{"compound": "orthorhombic MnCoSi", "space_group": "Pnma", "method": "r²SCAN", "bulk modulus B [GPa]": 168}